Calculated properties

At the r2SCAN level, borosilicate glass (4 B : 15 Si) with a single W interstitial (net charge +2, mean of per-cell minimum-energy sites) (remark: this method missed its lab check; the glass is a bond-switching model) shows a distance from W to its nearest atom of 2.13 Å.
According to r2SCAN, tungsten interstitial in amorphous Ta$_3$N$_5$ (net charge +6, mean of per-cell minimum-energy sites) (remark: this method missed its lab check; a learned potential made the glass) has a distance from W to its nearest atom of 1.87 Å.
At the PBEsol level, W on Zr's site at the prismatic ⟨a⟩ edge dislocation in Zr [P63/mmc] (Burgers vector 1/3⟨11-20⟩, line along [0001], glide plane (1-100), one defect per 10.2 Å of line) shows a distance from W to its nearest atom (in the bulk) of 3.07 Å and a Löwdin charge of W (in the bulk) of 0.14 e.
At the PBEsol level, W on Au's site at the 1/2⟨110⟩ edge dislocation in Au [Fm-3m] (Burgers vector 1/2⟨110⟩, line along ⟨112⟩, glide plane (111), one defect per 10.0 Å of line) shows a distance from W to its nearest atom (at the core) of 2.74 Å, a Löwdin charge of W (at the core) of -0.20 e, a distance of its best site from the core's centre of 0.9 Å and an excess Voronoi volume of its best site in the clean core of -1.0 %.